Calculated properties

Compound  Space group  Functional  Calculated smallest direct band-gap energy E_g,dir [eV]
CaBiO2Cl  P21/m  HSE06  4.96